Computed values

anatase-type TiO₂ containing 1 oxygen vacancy and 1 Ti-site Be for every 12 formula units, lowest-energy arrangement identified, zero stress, space group Cm (No. 8)
functional: r²SCAN+rVV10
remark: not checked against measurements
share of O in the valence band edge: 0.96
share of Ti in the conduction band edge: 0.95
share of O in the conduction band edge: 0.05

Ga/Mo co-substituted anatase TiO₂ with 2 Ga and 1 Mo on the Ti sublattice per 8 f.u., lowest-energy arrangement identified, zero stress, space group Cm (No. 8)
functional: r²SCAN+rVV10
remark: not checked against measurements
share of O in the valence band edge: 0.96
share of Ti in the conduction band edge: 0.49
share of Mo in the conduction band edge: 0.34
share of O in the conduction band edge: 0.13

perovskite-structured CaHfO₃, pseudomorphic (001) layer, equibiaxial strain -2%, crystal symmetry P21/m
functional: r²SCAN+rVV10
remark: not checked against measurements
share of O in the valence band edge: 0.94
share of Hf in the valence band edge: 0.05
share of Hf in the conduction band edge: 0.83
share of Ca in the conduction band edge: 0.09
share of O in the conduction band edge: 0.08

Sn-substituted perovskite CaTiO₃ (4 Sn on Ti sites per 8 formula units), SG P1, 1 SQS cell, unstressed
functional: r²SCAN+rVV10
remark: not checked against measurements
share of O in the valence band edge: 0.93
share of Ti in the conduction band edge: 0.87
share of O in the conduction band edge: 0.10

zirconium-alloyed rutile TiO₂ containing 1 Zr in place of Ti per 8 formula units, (101)-oriented film, in-plane lattice constants fixed to those of IrO₂, space group P1̄
functional: r²SCAN+rVV10
remark: not checked against measurements; for one orientation of the dopants
share of O in the valence band edge: 0.98
share of Ti in the conduction band edge: 0.94

perovskite (SrTiO₃)_8 containing 1 Ti-site Nb and 1 O-site N, space group P1, fully optimized lattice, most stable atomic arrangement found
functional: r²SCAN+rVV10
remark: not checked against measurements
share of O in the valence band edge: 0.69
share of N in the valence band edge: 0.24
share of Ti in the conduction band edge: 0.86
share of Nb in the conduction band edge: 0.08

Sr-deficient perovskite SrTiO₃ with 1 Sr-site vacancy and 2 Sr-site Gd per 8 f.u., lowest-energy config. found, stress = 0, s.g. Pmm2
functional: r²SCAN+rVV10
remark: not checked against measurements; 4f levels left out
share of O in the valence band edge: 0.97
share of Ti in the conduction band edge: 0.95

perovskite (SrTiO₃)_8 containing 4 Sr-site La and 4 Ti-site Al, one quasi-random cell, stress-free, space group Cc
functional: r²SCAN+rVV10
remark: not checked against measurements
share of O in the valence band edge: 0.96
share of Ti in the conduction band edge: 0.88
share of O in the conduction band edge: 0.08